- Hf2SnN in P63/mmc, using the Hf2GeN cell parameters: DFT-PBEsol (remark: without LO-TO splitting) maximum zone-center phonon frequency (no LO-TO splitting) 599 1/cm